| crystal | case | theory | remark | result |
|---|---|---|---|---|
| reaction Co(Me-amd)2* → Co(Me-amd)* + Me-amd* on Al/Co-terminated CoAl(110) | Me-amd: N,N'-dimethylacetamidinate | harmonic transition-state theory on optB88-vdW//rev-vdW-DF2 | the same calculation in rev-vdW-DF2 missed its lab check on barriers; DFT didn't follow the whole path | log10(kf/s⁻¹) at 200 °C 8.2; log10(kf/s⁻¹) at 300 °C 9.0; log10(kf/s⁻¹) at 400 °C 9.5; log10 of the reverse rate coefficient in s⁻¹ per surface site at 300 °C, for unit coverages of the reacting species 6.7; log10 of the reactive sticking coefficient at 300 °C 0.0 |
| the reaction CHOH* → HCO* + H* on Ru(10-15) | - | harmonic transition-state theory on rev-vdW-DF2 | this method missed its lab check on barriers | log10(kf/s⁻¹) at 200 °C 8.2; log10(kf/s⁻¹) at 300 °C 9.0; log10(kf/s⁻¹) at 400 °C 9.6; log10 of the reverse rate coefficient in s⁻¹ per surface site at 300 °C, for unit coverages of the reacting species 0.6 |
| reaction Ni(iPr-dad)* → Ni* + iPr-dad* on Al/Ni-terminated NiAl(110) | iPr-dad: 1,4-diisopropyl-1,4-diazabutadiene | harmonic transition-state theory on rev-vdW-DF2 | this method missed its lab check on barriers; only an estimate, as no saddle converged | log10(kf/s⁻¹) at 200 °C 6.8; log10(kf/s⁻¹) at 300 °C 7.7; log10(kf/s⁻¹) at 400 °C 8.2; log10 of the reverse rate coefficient in s⁻¹ per surface site at 300 °C, for unit coverages of the reacting species 10.5 |
| decomposition of surface-bound SiSiSi to surface-bound Si2 and silicon adatom on Rh(111) | - | harmonic transition-state theory on RPBE//rev-vdW-DF2 | an adsorbate's atoms are at most weakly bonded to each other | log10(kf/s⁻¹) at 200 °C 10.9; log10(kf/s⁻¹) at 300 °C 11.2; log10(kf/s⁻¹) at 400 °C 11.4; log10 of the reverse rate coefficient in s⁻¹ per surface site at 300 °C, for unit coverages of the reacting species 10.8 |
| elementary step CHCHO* + * → HCO* + CH* on Co(0001) | - | harmonic transition-state theory on optB88-vdW//rev-vdW-DF2 | the same calculation in rev-vdW-DF2 missed its lab check on barriers | log10(kf/s⁻¹) at 200 °C 5.7; log10(kf/s⁻¹) at 300 °C 7.0; log10(kf/s⁻¹) at 400 °C 7.9; log10 of the reverse rate coefficient in s⁻¹ per surface site at 300 °C, for unit coverages of the reacting species 8.4 |
| cleavage of chlorine from surface-bound Ta(CH3)Cl2, with Ta(CH3)Cl and Cl both staying adsorbed, on Al3Ta(110) terminated by aluminum | - | harmonic transition-state theory on RPBE//rev-vdW-DF2 | - | log10(kf/s⁻¹) at 200 °C 9.2; log10(kf/s⁻¹) at 300 °C 9.9; log10(kf/s⁻¹) at 400 °C 10.4; log10 of the reverse rate coefficient in s⁻¹ per surface site at 300 °C, for unit coverages of the reacting species 8.6 |
| SiH2Cl_ad → SiH2_ad + Cl_ad on PtSi (011) (Si-terminated, axes b < a < c) | - | harmonic transition-state theory on rev-vdW-DF2 | this method missed its lab check on barriers; no saddle, as the path falls straight to the products | log10(kf/s⁻¹) at 200 °C 8.7; log10(kf/s⁻¹) at 300 °C 9.3; log10(kf/s⁻¹) at 400 °C 9.6; log10 of the reverse rate coefficient in s⁻¹ per surface site at 300 °C, for unit coverages of the reacting species 6.7 |
| cleavage of chlorine from surface-bound AlH(CH3)2Cl, with AlH(CH3)2 and Cl both staying adsorbed, on RuAl(100) terminated by aluminum | - | harmonic transition-state theory on rev-vdW-DF2 | this method missed its lab check on barriers | log10(kf/s⁻¹) at 200 °C 11.4; log10(kf/s⁻¹) at 300 °C 11.6; log10(kf/s⁻¹) at 400 °C 11.8; log10 of the reverse rate coefficient in s⁻¹ per surface site at 300 °C, for unit coverages of the reacting species 11.3 |
| decomposition of surface-bound CH3CH2C to surface-bound CH3CHC and hydrogen adatom on Ir(211) | - | harmonic transition-state theory on optB88-vdW//rev-vdW-DF2 | the same calculation in rev-vdW-DF2 missed its lab check on barriers | log10(kf/s⁻¹) at 200 °C 7.8; log10(kf/s⁻¹) at 300 °C 8.7; log10(kf/s⁻¹) at 400 °C 9.3; log10 of the reverse rate coefficient in s⁻¹ per surface site at 300 °C, for unit coverages of the reacting species 6.3 |
| RhSi(011) surface process H2O* + Cl* → HCl* + OH* (terminating layer Si, MnP-type crystal, axis order b < a < c) | - | harmonic transition-state theory on rev-vdW-DF2 | this method missed its lab check on barriers; a lower minimum lies just before the saddle | log10 of the site-normalized forward rate constant in s⁻¹ at unit coverages, 200 °C 8.9; log10 of the site-normalized forward rate constant in s⁻¹ at unit coverages, 300 °C 9.4; log10 of the site-normalized forward rate constant in s⁻¹ at unit coverages, 400 °C 9.8 |
| reaction Al(N(CH3)2)3* → Al(N(CH3)2)2* + N(CH3)2* on Al/Rh-terminated RhAl(110) precovered with 12.4 F per nm² | 1.77 nm² cell | harmonic transition-state theory on rev-vdW-DF2 | this method missed its lab check on clean surfaces' barriers; the surface itself rearranges; the layer rearranges into a higher form than its reference, and a lower one may exist; an adsorbed state may be short-lived; the layer has a lower arrangement that the search missed; the layer rearranges into a lower form than its reference; may include a further rebuilding of the surface; may be too fast, as any rise to the separated fragments isn't counted | log10(kf/s⁻¹) at 200 °C 10.2; log10(kf/s⁻¹) at 300 °C 10.6; log10(kf/s⁻¹) at 400 °C 10.9 |
| SiCl2SiCl3* dissociation to SiCl3* + SiCl2* on Si-terminated MoSi2(112) (tetragonal phase) | - | harmonic transition-state theory on RPBE//rev-vdW-DF2 | only an estimate, as no saddle converged | log10(kf/s⁻¹) at 200 °C 1.7; log10(kf/s⁻¹) at 300 °C 3.5; log10(kf/s⁻¹) at 400 °C 4.8; log10 of the reverse rate coefficient in s⁻¹ per surface site at 300 °C, for unit coverages of the reacting species 0.5 |